Simulation summary

Task: estimate the PBE result for F3P3Pb2Ti2 (space group Pmmm).
Answer: density of states within about 0.2 eV of the Fermi energy 0.460 states/eV per atom

Q: What does r²SCAN give for ordered Ga0.5Al0.5N (space group Pmn2_1)?
A: The polycrystalline transverse sound velocity is 5.085 km s⁻¹ and the elastic Debye temperature θD is 758.4 K.

Q: What does PBEsol give for ReO3-type AlF3 (+1.5% biaxial strain in the (111) plane)?
A: The min. optical phonon freq. at Γ (imag. as negative) is 208.7 1/cm, the average high-frequency dielectric constant is 1.915, the long-wavelength refractive index n∞ averaged over polarisation directions is 1.384 and the optical birefringence (extraordinary minus ordinary) is -0.006.
In experiments on unstrained AlF3 (R-3c), the refractive index is 1.38 (at 589 nm).

Task: estimate the MACE-MPA-0 (machine-learned potential) result for NbO6SbSr2 (space group Pmm2).
Answer: min. optical phonon freq. at Γ (imag. as negative) -188.1 1/cm

Task: estimate the SCAN result for AlAsBiIn (space group P3m1) (remark: doubtful: it includes the strain energy of another functional's geometry).
Answer: formation energy per atom -0.16 eV atom⁻¹

Task: estimate the PBE result for Al2LuO6Y (space group I-42m).
Answer: density 6.815 g/cc, mean distance to the closest neighbouring atom 1.963 Å, lattice parameter a 5.218 Å, c 7.406 Å and mean distance d_avg of the 12 nearest atoms from the Y site 2.630 Å

Q: What does LDA give for an isolated sheet of Ce2I2Te?
A: The vacuum work function is 3.97 eV.

Task: estimate the WC result for HgPb6Se8Zn (space group P2/m) (remark: doubtful: it includes the strain energy of another functional's geometry).
Answer: formation energy per atom -0.42 eV atom⁻¹

Task: estimate the r²SCAN result for HfTiO4 (space group P-4m2) (at 12 GPa).
Answer: mean atomic volume 9.8 Å³/atom

Task: estimate the r²SCAN result for A15 AsV3 (space group Pm-3n) (+1.5% biaxial strain in the (110) plane).
Answer: mean atomic volume 13.3 Å³/atom

Q: What does LDA give for Ag5CuSn6 (space group P-3m1) (-1% biaxial strain in the (0001) plane)?
A: The lattice strain perpendicular to the (0001) planes is 0.714 %.

Q: What does PW91 give for CaO6Sn2Sr (space group Fm-3m) (remark: without LO-TO splitting)?
A: The highest phonon wavenumber at q = 0 (without LO–TO splitting) is 814 1/cm.